Computed values

Calculations on W4Rh (I4/mmm) with DFT-PBEsol yield an elastic constant C33 of 360.6 GPa, an elastic constant C44 of 119.6 GPa, a Drude plasma energy (mean over directions) of 5.229 eV, a Drude plasma energy (in the basal plane) of 5.393 eV, a Drude plasma energy (along c) of 4.886 eV and a resistivity times mean free path, ρλ (mean over directions) of 7.347 10⁻¹⁶ Ω m².
Calculations on monoclinic Si3C (C2/m, monoclinic) (-0.75% biaxial strain in the (001) plane) with r2SCAN-L yield a density of states within about 0.2 eV of the Fermi level of 0.242 states/eV per atom.
With SevenNet-0 (machine-learned potential), we obtain for cubic FeIn (Pm-3m, cubic) an energy of formation of 0.34 eV/atom.
Calculations on orthorhombic HfZr2TiN4 (Cmmm, orthorhombic) with MACE-MPA-0 (machine-learned potential) yield a shear modulus (Hill average) of 131.1 GPa, a Young's modulus (Hill average) of 336.6 GPa, a Poisson's ratio (Hill average) of 0.284, a longitudinal speed of sound in a polycrystal of 7.205 km/s, a transverse speed of sound in a polycrystal of 3.959 km/s and an elastic Debye temperature of 581.5 K.